At the r2SCAN meta-GGA level, a neutral missing nitrogen atom in LiNO₃ (space group R-3c, #167) (40-atom supercell) shows a net spin moment of the cell of 1 μB and a largest spin moment on one atom of 0.368 μB.
At the optB88-vdW level, a sulfur-for-iodine substitution (next to 6 Na) in KNa₃I₄ (space group Pm-3m, #221) (on 1 of 16 sublattice sites) shows a net spin moment of the cell of 1 μB and a largest spin moment on one atom of 0.708 μB.
At the RPBE level, a nitrogen-for-oxygen substitution (site 3 of 5) in Li₂H₂SeO₅ (space group P2₁, #4) (with 10% nitrogen) shows a net spin moment of the cell of 1 μB and a largest spin moment on one atom of 0.293 μB.
At the DFT (PBEsol) level, N substituting for O in MgMn2O4 (space group I41/a) (6.25% N) (remark: not the ground state; doubtful: the moment doesn't fit the electron count, so bands are partly filled on this k-mesh) shows a net spin moment of the cell of 30.66 μB and a largest spin moment on one atom of 3.618 μB.
At the DFT (PBE) level, an iron-for-manganese substitution in MnSiO₄ (space group Cmmm, #65) (on 1 of 6 sublattice sites) shows a net spin moment of the cell of 1 μB and a largest spin moment on one atom of 2.597 μB.
At the DFT (PBE) level, a niobium-for-ruthenium substitution in ZrRuO₄ (space group Cmmm, #65) (on 1 of 4 sublattice sites) shows a net spin moment of the cell of 0.907 μB and a largest spin moment on one atom of 1.006 μB.
According to PW91, a carbon-for-nitrogen substitution (site 4 of 5) in Sc₂In₂GaN₅ (space group Cm, #8) (on 1 of 15 sublattice sites) has a net spin moment of the cell of 0.998 μB and a largest spin moment on one atom of 0.419 μB.
At the DFT (PBE) level, a neutral missing arsenic atom (site 1 of 4) in Al₃As₂Sb (space group P3m1, #156) (36-atom supercell) (remark: doubtful) shows a net spin moment of the cell of 0.251 μB and a largest spin moment on one atom of 0.016 μB.
At the BLYP+D3 level, a magnesium-for-indium substitution in a sheet of InGaSSe (on 1 of 9 sublattice sites) (remark: doubtful) shows a net spin moment of the cell of 0.000 μB and a largest spin moment on one atom of 0.000 μB.
At the r²SCAN+rVV10 level, a molybdenum-for-tantalum substitution in β-TaNO (space group P2₁/c, #14) (on 1 of 8 sublattice sites) shows a net spin moment of the cell of 1 μB and a largest spin moment on one atom of 0.778 μB.
According to HSE06 hybrid DFT, a tin-for-aluminum substitution (next to 2 P and 2 Sb) in Al₃PSb₂ (space group Cm, #8) (on 1 of 15 sublattice sites) (remark: doubtful) has a net spin moment of the cell of 1 μB.
According to DFT (PBEsol), a neutral native aluminum interstitial in GaAl₆Sb₇ (space group I-4m2, #119) (28-atom supercell) (remark: doubtful) has a net spin moment of the cell of 0.361 μB and a largest spin moment on one atom of 0.037 μB.
According to DFT (PBEsol), a zinc-for-lithium substitution in LiMnAs (space group P4/nmm, #129) (on 1 of 8 sublattice sites) has a net spin moment of the cell of 0.000 μB and a largest spin moment on one atom of 3.305 μB.
At the DFT (PBEsol) level, an arsenic-for-sulfur substitution in a sheet of MoSSe (with 25% arsenic) (remark: doubtful) shows a net spin moment of the cell of 0.479 μB and a largest spin moment on one atom of 0.084 μB.
At the r²SCAN0 level, a bismuth-for-tin substitution in TiSnS₃Se (space group P3m1, #156) (on 1 of 4 sublattice sites) (remark: doubtful) shows a net spin moment of the cell of 0.500 μB and a largest spin moment on one atom of 0.051 μB.
At the PBE+D3(BJ) level, an antimony-for-selenium substitution (site 2 of 3) in W₂SSe₃ (space group P3m1, #156) (on 1 of 12 sublattice sites) (remark: doubtful) shows a net spin moment of the cell of 0.262 μB and a largest spin moment on one atom of 0.041 μB.
According to LDA+U, a zinc-for-copper substitution in CsCuO₂ (space group Cmcm, #63) (with 25% zinc) has a net spin moment of the cell of 1 μB and a largest spin moment on one atom of 0.145 μB.
At the DFT-LDA level, a neutral missing aluminum atom in ScAlN₂ (space group R3m, #160) (28-atom supercell) shows a net spin moment of the cell of 3 μB and a largest spin moment on one atom of 0.715 μB.
At the PBE+D3 level, a carbon-for-nitrogen substitution in wurtzite AlN (space group P6₃mc, #186) (with 6.25% carbon) shows a net spin moment of the cell of 1 μB and a largest spin moment on one atom of 0.515 μB.
At the PBE+D3(BJ) level, a neutral missing sulfur atom (site 4 of 5) in Hf₃ZrS₅Se₃ (space group Pm, #6) (24-atom supercell) (remark: doubtful: the moment doesn't fit the electron count, so bands are partly filled on this k-mesh) shows a net spin moment of the cell of 1.541 μB and a largest spin moment on one atom of 0.190 μB.
At the r2SCAN meta-GGA level, a zinc-for-indium substitution in a sheet of InSe (on 1 of 24 sublattice sites) shows a net spin moment of the cell of 1 μB and a largest spin moment on one atom of 0.097 μB.
According to DFT-LDA, a neutral Cl vacancy in Li3OCl (space group Pm-3m) (40-atom cell) has a net spin moment of the cell of 0.963 μB and a largest spin moment on one atom of 0.013 μB.
According to DFT (PBEsol), a phosphorus-for-oxygen substitution (next to 3 Mg and 3 Zn) in MgZnO₂ (space group C2/m, #12) (on 1 of 16 sublattice sites) has a net spin moment of the cell of 0.999 μB and a largest spin moment on one atom of 0.205 μB.
According to r2SCAN meta-GGA, a neutral Br interstitial in wurtzite LiBr (space group P63mc) (36-atom cell) has a net spin moment of the cell of 1 μB and a largest spin moment on one atom of 0.350 μB.
According to mBJ, a neutral missing germanium atom (next to 1 Ge and 3 Si) in Ge₂Si (space group P3m1, #156) (24-atom supercell) (remark: doubtful) has a net spin moment of the cell of 0.185 μB and a largest spin moment on one atom of 0.095 μB.
According to revPBE, the neutral hydrogen interstitial in GeSi₁₁ (space group C2, #5) (36-atom supercell) (remark: doubtful) has a net spin moment of the cell of 0.004 μB and a largest spin moment on one atom of 0.000 μB.
At the PBE+D3(BJ) level, P substituting for O (site 3 of 3) in brownmillerite Sr2In2O5 (space group Ima2) (10% P) shows a net spin moment of the cell of 0.999 μB and a largest spin moment on one atom of 0.255 μB.
At the DFT (PBE) level, a carbon-for-nitrogen substitution (site 6 of 8) in InGa₆AlN₈ (space group Pm, #6) (with 12.5% carbon) (remark: doubtful) shows a net spin moment of the cell of 0.195 μB and a largest spin moment on one atom of 0.089 μB.
At the rSCAN level, a thallium-for-cadmium substitution in a sheet of CdI₂ (on 1 of 12 sublattice sites) shows a net spin moment of the cell of 1 μB and a largest spin moment on one atom of 0.222 μB.
At the PBE+D3 level, a neutral missing silicon atom in GeSiO₄ (space group P2/c, #13) (24-atom supercell) shows a net spin moment of the cell of 4 μB and a largest spin moment on one atom of 0.511 μB.
According to DFT (PBE), a neutral Ta vacancy (site 1 of 3) in Ta3NbO10 (space group Amm2) (28-atom cell) has a net spin moment of the cell of 5 μB.
At the r²SCAN+D3(BJ) level, a neutral Te vacancy (6-fold site) in a sheet of Sb4S3SeTe2 (20-atom cell) (remark: doubtful) shows a net spin moment of the cell of 0.222 μB and a largest spin moment on one atom of 0.028 μB.